* bct C (space group I4/mmm, no. 139): PET-OMat-S (machine-learned potential) frequency of the highest optical mode at Γ in the computed cell 1322 cm^-1
* NbW2Mo2 (space group Fmmm), (010) surface, 4.5 Å film: MACE-MPA-0 (machine-learned potential) surface energy γ 2.66 J m⁻²
* ScPtIn (space group P31m), neutral In-on-Sc antisite, 27-atom cell, from the pure elements: DFT-PBEsol E_f 1.65 eV
* HfS2, Br substituting for S in a sheet, 1 in 24: DFT (LDA) (remark: doubtful) work function 5.32 eV
* tetragonal PtPdSi(100) (space group I-4m2, no. 119), 8.1 Å film: DFT-PBEsol (remark: doubtful) surface energy γ 1.53 J m⁻²
* rhombohedral GeBi2Se4 (space group R3m, no. 160): rVV10 (remark: doubtful: it includes the strain energy of another functional's geometry) ΔE_f -0.31 eV per atom
* monoclinic ordered AlAs0.875Sb0.125 (space group C2, no. 5), point defect Pb_Al (site 2 of 4), 1 in 16: DFT-PBEsol (remark: doubtful: the moment doesn't fit the electron count, so bands are partly filled on this k-mesh) net spin magnetization integrated over the cell 0.666 μB, largest atomic spin magnetic moment 0.063 μB
* L11 NiCu (space group R-3m), (10-10) surface, 5.7 Å film: DFT-PBE net magnetic moment μ 0.21 μ_B/atom